Simulation summary

Calculations on Ca1 O12 P3 Ta1 Ti1 (space group R3c, rhombohedral) with r2SCAN+U yield a formation energy relative to the convex hull of 65 meV/atom, a mass density of 3.81 g/cm^3 and a ΔEf with SOC of -2.877 eV/atom.
Calculations on Hf2 In1 Ni4 Zn1 (space group P-3m1, trigonal) with r2SCAN yield an optical reflectivity R at 450 nm of 44 %, an optical reflectivity R at 550 nm of 42 %, an optical reflectivity R at 633 nm of 48 % and an optical reflectivity R at 650 nm of 49 %.
Calculations on Al1 Am1 O5 Ta1 (space group C2/c, monoclinic) with HSE06 yield a computed bandgap of 1.32 eV.
With r2SCAN, we obtain for Hf1 Rh1 Zn11 (space group C2/m, monoclinic) an electric field gradient Vzz at Hf of -8.58 ×10²¹ V/m², an asymmetry parameter of the electric field gradient at Hf of 0.45, a size of the Hf NMR quadrupolar coupling CQ of 699 MHz, a highest NQR transition frequency for Hf of 147 MHz, an electric field gradient Vzz at Rh of 2.03 ×10²¹ V/m² and an asymmetry parameter of the electric field gradient at Rh of 0.70.
Calculations on Al2 Ni1 Tm1 (space group Cmcm, orthorhombic) with r2SCAN yield an average QTAIM charge of Tm of 1.48 e, an average QTAIM charge of Ni of -3.16 e and an average QTAIM charge of Al of 0.84 e.
With r2SCAN, we obtain for Mg3HfRh4 (space group R-3m) an interband imaginary permittivity ε″ at 3 eV of 11 and an interband imaginary permittivity ε″ at 5 eV of 9.4.
Calculations on K4CeAc3O8 (space group R-3m) with r2SCAN+U yield a 6d orbital population per Ac atom (occupied states) of 1.1, a barycentre of the filled part of the Ac 6d band referenced to the valence band edge Ev of -3.97 eV, a 5f orbital population per Ac atom (occupied states) of 0.4, a barycentre of the filled part of the Ac 5f band referenced to the valence band edge Ev of -3.40 eV, a 2p orbital population per O atom (occupied states) of 4.9 and a barycentre of the filled part of the O 2p band referenced to the valence band edge Ev of -3.54 eV.
With r2SCAN+rVV10, we obtain for Au1 Bi1 Rb2 (space group Cmcm, orthorhombic) a bulk modulus K of 16 GPa.
With r2SCAN+rVV10, we obtain for Br12 La7 N1 (space group R-3, rhombohedral) a 4p orbital population per Br atom (occupied states) of 5.3 and a Br 4p-band center vs. EF (occupied states) of -4.78 eV.
Calculations on Y3Pd3Al8 (space group Immm) with r2SCAN yield a CIELAB lightness of 79, a color coordinate a* of 3, a CIE 1976 b* coordinate of 3 and a chroma C* of 4.
With r2SCAN, we obtain for Cu6 Ge1 Sn1 (space group Pmm2, orthorhombic) an average interband dielectric loss factor ε″ over the 800–2500 nm band of 24.
Calculations on Cd1 Cs1 Gd1 Te3 (space group Cmcm, orthorhombic) with r2SCAN+rVV10 yield an average QTAIM charge of Cs of 0.79 e, an average QTAIM charge of Gd of 1.77 e, an average QTAIM charge of Cd of 0.48 e and an average QTAIM charge of Te of -1.01 e.